First-principles data

Q: What does HSE give for Fe on Ga's site next to In on Ga's site in wurtzite GaN (P63mc) (charge 0, spin 5/2, about Cs symmetry, nucleus: Ga with 4 N at 1.94 to 1.95 Å, 3.15 Å from the atom with the most spin, mean of 2 alike)?
A: The ⁶⁹Ga quadrupole coupling constant is 3.08 MHz, the electric field gradient asymmetry parameter is 0.49, the Voronoi spin population of the atom is 0.008 electrons, the l = 0 projected spin population in the atom's PAW sphere is 0.002 electrons, the spin-up minus spin-down p occupation in the atom's PAW sphere is 0.004 electrons and the d-orbital spin population in the atom's PAW sphere is 0.003 electrons.

Task: estimate the HSE result for interstitial Pt in GaAs (in its lowest form at each charge).
Answer: relaxation volume of the defect with charge +1, electron chemical potential at the VBM 20.5 Å3, V_rel (q = +1, EF = CBM) 39.3 Å3, lowest (most negative or least positive) strain derivative of the formation energy among defect orientations, (001) biaxial tension, charge state +1, Fermi level at the valence band maximum -130 meV/%, upper bound over defect orientations of the formation energy change per unit tensile biaxial strain in the (001) plane, charge +1, Fermi level at VBM -93 meV/%, strain sensitivity of the defect formation energy under [110] uniaxial tensile stress, signed minimum over orientations (q = +1, Fermi level at VBM) -76 meV/% and formation energy change per unit tensile strain under [110] uniaxial stress, highest value over orientations, q = +1, EF at the valence band maximum -31 meV/%

Q: What does HSE06 ΔSCF on r²SCAN+rVV10 geometries give for a surface Zn atom (bonded to 5 O, and to Cl of the adsorbate; 1.0 Å below the adsorbate-free surface's top heavy atom) beside intact adsorbed BCl3 on hydroxylated wurtzite ZnO(0001), with 5.6 bridging OH per nm² (coverage 0.92 per nm²) (remark: its lab check passed, but had no case like this; the slab has an unscreened polarization field; the slab's own field lowers the top's lines by roughly 0.2 eV against the substrate's; its calibration, in a metal, may not carry over; at best metastable, as a reacted form is lower; a bond of the surface opens)?
A: The Zn 2p3/2 core-level binding energy (CLBE, from the surface's pre-adsorption vacuum level, aligned to one measured peak) is 1024.08 eV.

Task: estimate the rev-vdW-DF2 result for the dissociation of adsorbed H2O into adsorbed OH and H on PF3-precovered Mo(110) (3.6 PF3 per nm²) (1.12 nm² cell) (remark: this method missed its lab check on clean surfaces' barriers; any barrier to entering the layer is left out).
Answer: transition-state energy referenced to the vapour-phase reactant -0.55 eV

Q: What does r²SCAN ΔSCF on r²SCAN+rVV10 geometries give for a C atom (bonded to H, 2 C and Hf; one of 5 alike) of intact adsorbed HfCp(NMe2)3 on pristine palladium (111) substrate (coverage 0.95 per nm²) (remark: not checked against measurements)?
A: The initial-state part of the C 1s shift (relative to C bonded to H, 2 C and Hf in gaseous HfCp(NMe2)3, after adding the adsorbate-free surface's work function) is 2.08 eV.

Task: estimate the transition-state theory on RPBE//r²SCAN+rVV10 result for the etch step (*Si)GeCl3 + HF(g) + H2O(g) → *SiH + GeCl3F(g) + H2O(g) (HF breaking the last Ge-Si back bond, with H2O as the proton's relay) on Si(111) surface with each topmost Si atom bonded to one H atom (1.15 nm² cell) (remark: r2SCAN+rVV10 missed its lab check on barriers).
Answer: log10 of the rate constant in s⁻¹ for passage from the adsorbed state through the TS at 25 °C -36.6 and log10 of the rate constant in s⁻¹ for passage from the adsorbed state through the TS at 250 °C -16.4

Q: What does r²SCAN on HSE06 geometries give for Be at a substitutional site paired with O at a substitutional site in cubic diamond (C) (charge +1, spin 1/2, about Cs symmetry, nucleus: C with 4 C at 1.50 to 1.55 Å, 1.5 Å from the atom with the most spin)?
A: The Voronoi spin population of the atom is 0.005 electrons.

Q: What does DD-r²SCAN give for Sc on Si's site next to a vacancy of Si in 4H-SiC (P63mc) (on the hexagonal site of Si and the quasi-cubic site of Si, net spin 2 μB at charge -1 and 3 μB at charge -2, in a metastable form at charge -1) (remark: the same atoms are lower as another defect; may be a broken-symmetry spin state; the spin is unsure; the pair isn't bound at some charges; such values missed their lab check)?
A: The E_rel (q = -1, from the q = -2 geometry) is 0.24 eV, the Huang–Rhys S of the final charge state -1 after a vertical transition at the geometry of charge state -2 is 3.4, the effective phonon energy at charge -1, -1/-2 configuration coordinate is 57 meV, the E_rel (q = -2, from the q = -1 geometry) is 0.24 eV, the Huang–Rhys S of the final charge state -2 after a vertical transition at the geometry of charge state -1 is 3.4 and the effective phonon energy at charge -2, -1/-2 configuration coordinate is 57 meV.

Q: What does PBEsol on r²SCAN geometries give for interstitial Be diffusion in orthorhombic TiSi2 (No. 70) (axes a < b < c) (remark: not checked against measurements)?
A: The migration energy along [110] is 1.46 eV, the migration energy for three-dimensional diffusion is 1.62 eV and the dissolution energy of Be at the rate-limiting saddle point (reference: bulk beryllium) is 2.45 eV.

Task: estimate the transition-state theory on rev-vdW-DF2//r²SCAN+rVV10 result for the etch step (*Ge)GeHCl2 + HF(g) + H2O(g) → *GeH + GeHCl2F(g) + H2O(g) (HF breaking the last Ge-Ge back bond, with H2O as the proton's relay) on Ge(111), with one H on each top Ge atom (1.25 nm² cell) (remark: r2SCAN+rVV10 missed its lab check on barriers; a lower path may exist).
Answer: log10 of the rate constant in s⁻¹ for passage from the adsorbed state through the TS at 25 °C -20.3, log10 of the rate constant in s⁻¹ for passage from the adsorbed state through the TS at 250 °C -6.8 and log10 of the rate constant in s⁻¹ for passage from the adsorbed state through the TS at 600 °C 0.3

Task: estimate the PBEsol on rescaled r²SCAN geometries result for H bound to the Nb vacancy in hexagonal NbB2 (No. 191) (H next to 1 B) (remark: not checked against measurements; the real crystal is probably full of vacancies, unlike this ideal one).
Answer: ZPE-uncorrected E_bind(H_i–vacancy) with attraction taken as positive 1.11 eV and zero-point-corrected vacancy binding energy E_bind of interstitial H (ZPE from r2SCAN, positive when binding is favorable) 1.15 eV

Task: estimate the G₀W₀@r²SCAN + r²SCAN relaxation energies result for Ir at the Ga position in CuAu-ordered Ga0.5Al0.5As (No. 115) (an ordered alloy) (remark: spin-orbit coupling matters here, and is left out; less sure for a partly filled d or f shell; a charge may not be stable; not converged with the cell's size; not checked against measurements).
Answer: (2+/+) defect level above the top of the valence band 0.30 eV

Q: What does ωB97X-D3(BJ) give for the gas-phase reaction Rh(C2H4)2(acac) + HF → RhH(C2H4)2(acac)F (acac: acetylacetonate)?
A: The internuclear distance R(F-H) of the ruptured bond in the reaction product is 2.47 angstrom, the MBO of the broken F–H bond in the product is 0.00, the interatomic distance R(Rh-F) of the newly created bond in the product is 1.95 angstrom, the MBO(Rh–F) for the new bond in the product is 0.69, the interatomic distance R(Rh-H) of the newly created bond in the product is 1.54 angstrom and the MBO(Rh–H) for the new bond in the product is 0.74.

Q: What does ωB97M-V//ωB97X-D3(BJ) give for the gas-phase proton-transfer reaction GeCl(NH2)3 + NH3 → Ge(NH2)4 + HCl (remark: this method missed its lab check on activation energies)?
A: The enthalpy of the singlet transition state for step 1 of 2 relative to the separated reactants at 298 K is 18.6 kJ mol⁻¹.

Task: estimate the RPBE result for B diffusion along the coincidence interface of Ru(0001) with Ti-terminated TiN(111) (matched at 16:13 surface cells, rotated by 13.9°, TiN strained by 0.3% and 0.3%) (remark: the same calculation in r2SCAN missed its lab check; an idealized interface).
Answer: segregation energy relative to the most stable site in bulk Ru (negative = favourable) -1.01 eV

Q: What does PBEsol on HSE06 geometries give for an O vacancy (charge +2; 3.3 Å into the amorphous HfO2 from the interface; nearest its centre are O at 2.2 Å, O at 2.3 Å and O at 2.4 Å) in a stack of amorphous HfO2 on an amorphous InGaZnO4 substrate (remark: atoms' shifts narrowly missed their lab check; one small model of the interface)?
A: The defect-induced initial-state O 1s core-level shift for one atom 3.4 Å from the defect center is 0.29 eV, the defect-induced initial-state Hf 4f core-level shift for one atom 3.6 Å from the defect center is 0.23 eV and the defect-induced initial-state Hf 4f core-level shift for one atom 3.7 Å from the defect center is 0.25 eV.

Task: estimate the r²SCAN ΔSCF result for a Zn atom (with a share of the trapped electrons; neighbours O at 2.01, 2.07 and 2.07 Å; nearest metal Ga at 2.40 Å; 1.41 Å from the defect) at an O vacancy with one H 3.6 Å away (charge -1; as H on metal; the missing O was bonded to 2 In and 1 Zn; the metals nearest to the vacant site are Zn at 1.4 Å, Ga at 1.5 Å, In at 2.4 Å, Zn at 2.9 Å and Zn at 3.5 Å) in InGaZnO4 quenched into the amorphous state at 3 K ps⁻¹ (remark: not checked against measurements; a learned potential made the glass; metals trap two of the electrons, and in HSE06 such forms are almost never as stable as charge +1; without the cell's charged background, about 0.2 eV higher per unit of positive charge).
Answer: Zn 2p binding energy relative to the average for zinc in the defect-free film 0.07 eV

Q: What does r²SCAN+rVV10 give for Zn_4 cluster on TiN(111) with F at 100% of the next-layer N sites (lowest heaped or upright form) (remark: an idealized termination)?
A: The minimum Zn–Zn distance within the cluster is 2.60 angstrom, the shortest bond length to surface F is 3.39 angstrom, the cluster net charge from Bader analysis is 0.10 e, the total Hirshfeld spin moment of the cluster is 0.0 μ_B and the E_adh (vs. isolated cluster at its as-adsorbed geometry, positive if bound) is 0.37 eV.

Task: estimate the HSE result for Ag at the Zr position in baddeleyite (ZrO2) (charge 0, spin 1/2, about C1 symmetry, nucleus: Ag with 4 O at 1.94 to 2.01 Å, part of the defect, 3.02 Å from the atom with the most spin) (remark: transition-metal guests' couplings missed their lab check; a lower, rearranged state exists).
Answer: principal ¹⁰⁷Ag hyperfine coupling constant of smallest magnitude 1.43 MHz, principal ¹⁰⁷Ag hyperfine coupling constant of intermediate magnitude 2.62 MHz, ¹⁰⁷Ag A-tensor principal component (largest in magnitude) 2.90 MHz and A_iso core-polarization term for ¹⁰⁷Ag 0.19 MHz

Task: estimate the DD-PBE0 on HSE06 geometries result for Fe at the Ga position paired with Zn at the Ga position in monoclinic Ga2O3 (charge 0, spin 2, on the Ga site with 4 O at a mean 1.84 Å and the Ga site with 6 O at a mean 2.00 Å, about C1 symmetry, nucleus: Ga with 6 O at 1.92 to 2.06 Å, 3.07 Å from the atom with the most spin).
Answer: ⁶⁹Ga quadrupole coupling constant 19.1 MHz and Voronoi spin population of the atom 0.005 electrons

Q: What does ωB97M-V/SMD//B3LYP-D4 give for the second transition state in the aqueous oxidation of the Si-H bond of Si(OH)-H on an edge of a ten-atom cage cut from silicon and capped with H, as on a (100) face (a cluster model of silicon) by peracetic acid with HF (3 further explicit waters, etchant at 1 mol/L, its parts already together, multistep oxidation; at this point: H-O forms, Si-H breaks, O-O breaks and 4 H transfers)?
A: The Wiberg bond order (WBO) of the silicon–hydrogen bond to the leaving group is 0.60, the IAO-derived charge of the silicon center is 0.82 e and the IAO atomic charge on the departing H atom is -0.15 e.

Q: What does r²SCAN give for Hf on Si's site next to Mg on Si's site in β-Si3N4 (P63/m) (net spin 1 μB at charge +1 and 0 μB at charge 0, in a metastable form at charge 0) (remark: one charge would lose its carrier to a band; depends on the cell's size; such energies were too low in their lab check)?
A: The photon energy of vertical emission on electron capture at charge +1, if radiative is 4.80 eV and the vertical photoionisation energy for hole release from charge state +1 is 0.19 eV.

Q: What does CCSD(T)//ωB97X-D3(BJ) give for the gas-phase ligand exchange GaH(C2H5)2 + SiH4 → GaH2(C2H5) + SiH3CH2CH3 (remark: not checked against measurements; its basis overbinds saddles with such heavy atoms, so the barrier is probably too low)?
A: The enthalpic barrier at 298 K from infinitely separated reactants along the singlet reaction path is 107.9 kJ mol⁻¹.

Q: What does r²SCAN ΔSCF on r²SCAN+rVV10 geometries give for a Cl atom (bonded to B; one of 3 alike) of intact adsorbed BCl3 on Si0.5Ge0.5(100) surface with OH bound to the Si atom and H to the Ge atom of each dimer, on alternating sides of the row (coverage 0.82 per nm²) (remark: its lab check passed, but had no case like this; one random arrangement of the alloy)?
A: The Cl 2p3/2 core-level binding energy (CLBE, from the surface's pre-adsorption vacuum level, aligned to one measured peak) is 203.82 eV.